## Nb$_2$YbO$_6$ (C2/m)
r2SCAN meta-GGA results
Yb magnetic moment: 0.23 μB
Nb magnetic moment: -0.05 μB